Simulation summary

DFT-r2SCAN predicts that Li2ZnS2 (No. 156) has a Zn 3d electron count per atom (filled states) of 10, an occupied Zn 3d band center relative to the valence band maximum of -6.15 eV, a S 3p electron count per atom (filled states) of 5.3 and an occupied S 3p band center relative to the valence band maximum of -1.95 eV.
DFT-r2SCAN gives mullite-type PbAlO(BO3) a B 2p electron count per atom (filled states) of 1.1, an occupied B 2p band center relative to the valence band maximum of -5.08 eV, an O 2p electron count per atom (filled states) of 5.0 and an occupied O 2p band center relative to the valence band maximum of -3.31 eV.
r²SCAN+U gives MnPdAsO6 (C2/c) an As 4p electron count per atom (filled states) of 1.1, an occupied As 4p band center relative to the valence band maximum of -6.31 eV, an O 2p electron count per atom (filled states) of 4.9 and an occupied O 2p band center relative to the valence band maximum of -3.60 eV.
DFT-r2SCAN gives YNiIr2B (P4/mmm) an Y 4d electron count per atom (filled states) of 2.1, a mean energy of the filled yttrium 4d states measured from the Fermi level of -3.30 eV, a Ni 3d electron count per atom (filled states) of 8.9, a mean energy of the filled nickel 3d states measured from the Fermi level of -1.91 eV, an Ir 5d electron count per atom (filled states) of 8.0 and a mean energy of the filled iridium 5d states measured from the Fermi level of -3.23 eV.
r²SCAN+rVV10 gives Rb2NiPt2S4 (No. 69) a S 3p electron count per atom (filled states) of 4.7 and an occupied S 3p band center relative to the valence band maximum of -3.93 eV.
DFT-r2SCAN gives MoCu5 (No. 123) a Mo 4d electron count per atom (filled states) of 5.4, a mean energy of the filled molybdenum 4d states measured from the Fermi level of -2.72 eV, a Cu 3d electron count per atom (filled states) of 9.8 and a mean energy of the filled copper 3d states measured from the Fermi level of -3.05 eV.
r²SCAN+rVV10 predicts that CuInTe2 (No. 122) has a Cu 3d electron count per atom (filled states) of 9.8, an occupied Cu 3d band center relative to the valence band maximum of -2.32 eV, an In 5s electron count per atom (filled states) of 1.2, an occupied In 5s band center relative to the valence band maximum of -6.45 eV, an In 5p electron count per atom (filled states) of 1.7 and a Te 5s electron count per atom (filled states) of 1.7.
DFT-r2SCAN predicts that Mg7Rh3 (C2/m) has a Rh 4d electron count per atom (filled states) of 9.0 and a mean energy of the filled rhodium 4d states measured from the Fermi level of -2.19 eV.